Calculated properties

Within rev-vdW-DF2, Si2 adsorbed on the Al-terminated θ-CuAl2(001) surface (remark: some starts fell apart, so it may be short-lived) is found to have a nearest surface Al distance from adsorbate Si of 2.52 Å, a nearest surface Cu distance from adsorbate Si of 2.45 Å and a d(Si–Si) in the adsorbate of 2.49 Å.